{"compound": "polar orthorhombic (Pca21) ZrO2 with Y on 3.12% of the cation sites and Ta on 3.12% of the cation sites", "system": "stress-free, one quasi-random Zr30YTaO64 cell, uniform polarization reversal with the polar and spacer layers swapping roles", "method": "PBEsol", "remark": "the same calculation in r2SCAN+rVV10 missed its lab check; another path to the same state is lower; real films switch at far lower fields", "intrinsic Ec from the steepest slope of the path (forward) [MV/cm]": 15.0, "ideal coercive field from the steepest point of the switching energy profile, backward [MV/cm]": 14.9}
{"compound": "isolated system of one neutral sulfur atom and one neutral rhenium atom", "system": "lowest potential curve found, separated-atom asymptote set to zero", "method": "scalar-relativistic ωB97M-V", "remark": "not checked against measurements", "interaction potential at an internuclear distance of 0.25 Å [eV]": 11047.6, "interaction potential at an internuclear distance of 0.3 Å [eV]": 7041.3, "interaction potential at an internuclear distance of 0.35 Å [eV]": 4712.9, "interaction potential at an internuclear distance of 0.4 Å [eV]": 3266.7, "interaction potential at an internuclear distance of 0.45 Å [eV]": 2306.3, "interaction potential at an internuclear distance of 0.5 Å [eV]": 1656.2}
{"compound": "C2H5 adsorbed on Al-terminated γ-TiAl(110)", "system": "surface cell area 1.37 nm²", "method": "rev-vdW-DF2", "remark": "not checked against measurements; the surface itself rearranges", "mean energy of formation per adsorbate from CH4(g) and H2(g) at 2.2 per nm² [eV]": 1.18, "mean energy of formation per adsorbate from CH4(g) and H2(g) at 2.9 per nm² [eV]": 1.16, "mean energy of formation per adsorbate from CH4(g) and H2(g) at 3.7 per nm² [eV]": 1.15, "mean energy of formation per adsorbate from CH4(g) and H2(g) at 4.4 per nm² [eV]": 1.16, "mean energy of formation per adsorbate from CH4(g) and H2(g) at 5.1 per nm² [eV]": 1.17, "mean energy of formation per adsorbate from CH4(g) and H2(g) at 5.8 per nm² [eV]": 1.20}
{"compound": "ordered Hf0.5Zr0.5O2", "space_group": "Pc, monoclinic", "system": "N interstitial migration, an ordered alloy, path: the lowest for long-range travel along one line, charge +3", "method": "r2SCAN", "remark": "a rival form or path lies close; not checked against measurements", "volume of migration, defined as +∂Em/∂p [Å^3]": 0.2, "slope of migration energy vs. tensile biaxial strain in the (001) plane [meV/%]": 34, "change in migration barrier per unit tensile strain, uniaxial stress along [100] [meV/%]": -74}
{"compound": "AuAl2", "space_group": "Fm-3m", "system": "antisite disorder, long-range order parameter 0.74, where 1 is ordered and 0 random", "method": "PBEsol", "typical Au–Au NN distance [Å]": 2.81, "typical nearest-neighbor distance from Au to Al [Å]": 2.55, "typical Al–Al NN distance [Å]": 2.71}
{"compound": "an isolated pair of neutral Br and Nb atoms", "system": "lowest electronic state found, classical scattering by the repulsive part of the potential, by centre-of-mass energy", "method": "scalar-relativistic ωB97M-V", "remark": "not checked against measurements", "momentum-transfer cross section at 100 eV [Å²]": 4.78, "momentum-transfer cross section at 300 eV [Å²]": 2.96, "momentum-transfer cross section at 1000 eV [Å²]": 1.55, "momentum-transfer cross section at 3000 eV [Å²]": 0.822}
{"compound": "zb-ZnO:Be with Be on 25% of cation sites", "system": "no applied stress, one SQS realization with cell contents Zn36Be12O48", "method": "r2SCAN", "remark": "the same calculation in HSE06 missed its lab check", "computed VBM–CBM gap (counting any defect levels) [eV]": 1.98}
{"compound": "zincblende gallium monoarsenide", "system": "H interstitial (H_i), N_defect = 1e20 cm^-3, charge state +1, free-carrier scattering omitted", "method": "r²SCAN + T-matrix and Boltzmann transport", "remark": "this method missed its lab check on dopants that give free carriers; the defect's scattering is probably a little low; rough, as an atom is too loosely held to be harmonic", "kL (T = 300 K, boundary scattering length 20 nm) [W m-1 K-1]": 6.02, "kL (T = 300 K, boundary scattering length 100 nm) [W m-1 K-1]": 11.9, "kL (T = 300 K, boundary scattering length 1000 nm) [W m-1 K-1]": 19.8}
{"compound": "CHNH* decomposition to CNH* + H* over Mo/N-terminated β-Mo2N(001)", "method": "harmonic transition-state theory on rev-vdW-DF2", "remark": "this method missed its lab check on barriers; the program warned about an electronic state", "log10 kb (s⁻¹ per site, unit coverages) at 300 °C": 7.9}
{"compound": "monoclinic hafnium dioxide", "system": "Al-Al pair (Al_Hf–Al_Hf), charge -2, atom: O with 1 Al at 1.92 Å and 2 Hf at 2.11 to 2.15 Å, 1.9 Å from the defect", "method": "r²SCAN ΔSCF", "remark": "such values missed their lab check", "oxygen 1s core-electron binding energy minus its value at the same site in the defect-free lattice [eV]": -1.02, "O 1s BE shift referenced to the mean over O sites in the pristine host [eV]": -0.77, "initial-state term of ΔEB(O 1s) (defective minus perfect crystal, same site) [eV]": -1.07, "final-state contribution to the O 1s core-level shift relative to the same site in the perfect crystal [eV]": 0.05}
{"compound": "dissociation of SiHOCH(CH2N(CH3)2)(CH3)* into dmap* and SiH* on the Si-terminated NiSi2(111) surface", "system": "dmap: 1-dimethylamino-2-propoxide", "method": "harmonic transition-state theory on optB88-vdW//rev-vdW-DF2", "remark": "the same calculation in rev-vdW-DF2 missed its lab check on barriers", "log10 of the forward rate constant in s⁻¹ at 200 °C": 10.9, "log10 of the forward rate constant in s⁻¹ at 300 °C": 11.2, "log10 of the forward rate constant in s⁻¹ at 400 °C": 11.4, "log10 kb (s⁻¹ per site, unit coverages) at 300 °C": 7.0}
{"compound": "tetragonal (P42/nmc) ZrO2 with Y on 18.8% of the cation sites and compensating vacancies on 4.69% of the O sites", "system": "stress-free, one quasi-random Zr26Y6O61 cell", "method": "r²SCAN+rVV10", "remark": "nearer to cubic than to tetragonal", "effective CN of Y": 7.8, "average bond length of Y [Å]": 2.321, "effective CN of Zr": 6.8, "average bond length of Zr [Å]": 2.157, "effective CN of O": 3.6, "average bond length of O [Å]": 2.182}
{"compound": "clean Si(111)-2×2 with adatoms", "system": "band of the bend of SiH bonded to four Si (2 modes per cell) at the reacting site after the step BH3(g) → BH2* + H* (at an adatom and the nearest rest atom (bare Si and bare Si)), cell area 1.5 nm²", "method": "rev-vdW-DF2", "remark": "not checked against measurements; the product may have lower forms", "IIR per cell (E ⊥ surface) [km/mol]": 0.1}
{"compound": "an adatom of Al on free-standing monolayer GaSe", "method": "rev-vdW-DF2", "remark": "a carrier spreads over the cell; not checked against measurements", "binding energy of the free neutral atom to the sheet (positive if bound) [eV]": 1.14}
{"compound": "Ga-Zn-O in the amorphous phase (Ga:Zn at. ratio 2:1)", "system": "O vacancy (charge +1; the missing O was bonded to 1 Ga and 2 Zn; nearest metals Zn at 1.5 Å, Ga at 2.0 Å, Zn at 2.8 Å, Ga at 3.0 Å and Zn at 3.1 Å)", "method": "HSE06 on r²SCAN geometries", "remark": "not checked against measurements; a learned potential made the glass; this form is never the stable one in HSE06", "second-moment width √M2 of the full In, Ga and H ESR hyperfine envelope [mT]": 28.6, "standard deviation of the complete electron paramagnetic resonance line shape from hyperfine coupling to all indium, gallium and hydrogen nuclei but the single largest contributor [mT]": 1.8, "PR_spin (fraction of cell, ≈170 atoms)": 0.042}
{"compound": "gas-phase dissociative electron attachment e⁻ + SnMe2Br → SnMeBr + CH3⁻", "method": "r²SCAN-D4//ωB97X-D3(BJ)", "remark": "not checked against measurements", "thermochemical threshold Eth(0 K) [eV]": 1.45}
{"compound": "single W atom on Se-deficient freestanding monolayer 1H-MoSe2, one Se atom removed from the top surface", "method": "r²SCAN+rVV10", "remark": "this method missed its lab check; a lower state that displaces an atom of the sheet isn't counted", "binding energy at the most stable site, relative to the free atom (positive = bound) [eV]": 5.02, "E_f at the lowest-energy site (μ_W = bulk W) [eV]": 3.34, "relative energy of the deepest site (zero: adatom on pristine sheet) [eV]": -3.43}
{"compound": "a-InGaZnO4 at a low density of 5.24 g/cm³", "system": "O atom (neighbours Ga at 1.90 Å (which has 4 O), Ga at 1.95 Å (4 O), Zn at 2.11 Å (4 O), In at 2.27 Å (6 O)), melt-quench model no. 6, without defects", "method": "HSE06 ΔSCF on r²SCAN geometries", "remark": "not checked against measurements; a learned potential made the glass", "O 1s core-level binding energy shift relative to the O average in the defect-free film [eV]": 0.85}
{"compound": "6.25 cat.% Si-doped tetragonal ZrO2 (P42/nmc), dopants filling adjacent cation planes in turn normal to the polar-phase b axis", "system": "Zr30Si2O64 cell at its equilibrium lattice parameters", "method": "HSE06 on r²SCAN+rVV10 geometries", "remark": "the same calculation in r2SCAN+rVV10 missed its lab check", "energy relative to the polar o-phase (Pca2_1) [meV per formula unit]": -77.4}
{"compound": "amorphous In-Ga-Zn oxide (In:Ga:Zn = 1:2:1)", "system": "Zn atom (neighbours O at 1.90, 1.91 and 2.17 Å; H at 1.70 Å; nearest metal In at 3.11 Å; 1.7 Å from the defect) at an O vacancy holding two H (charge +2; as one H on metal and a hydroxyl; the missing O was bonded to 1 In, 2 Ga and 1 Zn; nearest metals Zn at 1.8 Å, In at 2.0 Å, Ga at 2.4 Å, Ga at 2.8 Å and Ga at 3.2 Å)", "method": "r²SCAN ΔSCF", "remark": "not checked against measurements; a learned potential made the glass; includes a lasting rearrangement of the glass; without the cell's charged background, about 0.2 eV higher per unit of positive charge", "Zn 2p core-level binding energy shift relative to the Zn average in the defect-free film [eV]": 0.30}
{"compound": "gaseous SbF4", "system": "name: antimony tetrafluoride", "method": "ωB97X-D3(BJ)", "Hirshfeld charge of the antimony atom [e]": 0.85, "minimum Hirshfeld atomic charge q(F) [e]": -0.22, "most positive fluorine Hirshfeld atomic charge [e]": -0.21, "net Hirshfeld spin population at the Sb site": 0.49, "minimum Hirshfeld spin population on any F atom": 0.04, "highest Hirshfeld atomic spin density on any F atom": 0.21}
{"compound": "1L-MoS2", "system": "one impact of a neutral 25 eV Ar atom, incident along the normal, aimed at a point 0.1 Å from the highest Mo atom, on a line that passes 1.77 Å from S at the top and 1.80 Å from S at the top, slab at 0 K, at the moment of the greatest force on the projectile", "method": "r²SCAN+rVV10 on r²SCAN geometries", "remark": "not checked against measurements; one trajectory, not a mean", "system potential energy measured from that of the unperturbed target and the free projectile [eV]": 17.33}
{"compound": "gas-phase dissociative electron attachment e⁻ + AsMe2Ph → AsMe2 + Ph⁻", "method": "r²SCAN-D4//ωB97X-D3(BJ)", "remark": "not checked against measurements", "thermochemical threshold Eth(0 K) [eV]": 2.10}
{"compound": "NH2/Ru(0001)", "system": "surface cell area 1.02 nm²", "method": "RPBE//rev-vdW-DF2", "mean energy of formation per adsorbate from NH3(g) and H2(g) at 13.8 per nm² [eV]": 0.62, "mean energy of formation per adsorbate from NH3(g) and H2(g) at 15.7 per nm² [eV]": 1.02}
{"compound": "cobalt metal", "space_group": "Fm-3m, cubic", "system": "freestanding 0.49-nm-thick (110)-oriented thin film, 4 monolayers", "method": "RPBE on rescaled PBEsol geometries", "max. site magnetic moment [μB]": 1.84, "lowest signed atom-resolved magnetic moment (positive along the largest moment) [μB]": 1.67, "sum of local magnetic moments per 4-atom cell [μB]": 7.02}
{"compound": "MoO2I(ads) on C-precovered Mo(110) with an C areal density of 8.9 × 10^14 cm⁻²", "system": "surface cell area 1.12 nm²", "method": "optB88-vdW//rev-vdW-DF2", "remark": "the same calculation in rev-vdW-DF2 missed its lab check on clean surfaces; the surface itself rearranges; the layer rearranges into a higher form than its reference, and a lower one may exist; the layer has a lower arrangement that the search missed; may include a further rebuilding of the surface", "binding energy to the surface (negative if bound) [eV]": -6.24}
{"compound": "H2S/GaN(0001) with NH2 and NH3 on the top-layer Ga atoms in a 3:1 ratio", "system": "coverage 0.95 × 10¹⁴ cm⁻², molecular state", "method": "r²SCAN+rVV10", "remark": "the slab has an unscreened polarization field", "net Bader charge of the adsorbate [e]": -0.03, "change in vacuum level on adsorption [eV]": 0.45}
{"compound": "breaking of the Hf-O bond in a cluster model of HfO2, Hf(OH)2F-OHf(OH)3, by aqueous H2O2 along a pathway that preserves the latter's O-O bond", "system": "explicit solvation by 3 further H2O, 1 mol dm⁻³ etchant, mechanism in which the metal first coordinates the new ligand", "method": "LC-ωPBE-D3(BJ)/SMD//B3LYP-D4", "remark": "this method missed its lab check; the change with temperature is unreliable; the metal has fewer neighbors than in many solids, so may react far more easily than its film; the metal may hold too few waters; ωB97M-V's barriers on metals are below measured ones; forms with a further bridge, which can be much lower, were left out", "log10 of the reaction rate per bond in 1/s from the Eyring equation at 80 °C with 1 M etchant": 4.4}
{"compound": "In-Zn-O in the amorphous phase (In:Zn at. ratio 1:5)", "system": "Zn atom (bonded to 4 O; 2.34 Å from the defect) at interstitial H (charge +1; as a hydroxyl; nearest metals Zn at 2.3 Å, Zn at 2.4 Å, Zn at 2.4 Å, Zn at 2.5 Å and Zn at 2.9 Å)", "method": "HSE06 on r²SCAN geometries", "remark": "such values missed their lab check; a learned potential made the glass; includes a lasting rearrangement of the glass", "C_Q(⁶⁷Zn) [MHz]": 21.6}
{"compound": "Pca2_1 ZrO2 (111) slab in vacuum (5 cation layers)", "system": "polarization axis c, lattice free to relax in plane, areas based on the as-cleaved geometry, adsorbate-free", "method": "r²SCAN+rVV10", "remark": "not checked against measurements", "average bond length of 2-fold coordinated O at the positive polar surface [Å]": 2.02, "mean QTAIM charge of O with 2 nearest-neighbour cations at the polarisation's positive face [e]": -1.28, "average bond length of 3-fold coordinated O at the positive polar surface [Å]": 2.17, "mean QTAIM charge of O with 3 nearest-neighbour cations at the polarisation's positive face [e]": -1.34, "average bond length of 4-fold coordinated O at the positive polar surface [Å]": 2.22, "mean QTAIM charge of O with 4 nearest-neighbour cations at the polarisation's positive face [e]": -1.36}
{"compound": "zincblende Ge0.5Si0.5", "system": "Ta substituting for Ge (Ta_Ge), ordered cell, 1 × 10²⁰ defects per cm³, each with charge -1 and 2 unpaired electrons, no phonon scattering by free carriers", "method": "r²SCAN + T-matrix and Boltzmann transport", "remark": "this method missed its lab check on dopants that give free carriers; leaves out scattering by the defect's spin or reorientation; the real, disordered material conducts heat much less well", "kL (T = 300 K, boundary scattering length 20 nm) [W m-1 K-1]": 7.13, "kL (T = 300 K, boundary scattering length 100 nm) [W m-1 K-1]": 13.5, "kL (T = 300 K, boundary scattering length 1000 nm) [W m-1 K-1]": 22.1}
{"compound": "P42/nmc tetragonal Hf0.5Zr0.5O2 containing 6.25% germanium on the metal sites", "system": "lattice-matched to the polar phase's (111) plane under -1% biaxial strain, own minimum-energy orientation, cation disorder from a single Hf15Zr15Ge2O64 SQS", "method": "r2SCAN", "remark": "not checked against measurements; the tetragonal cell is distorted, and is tetragonal only on average", "⟨ε∞⟩": 4.79}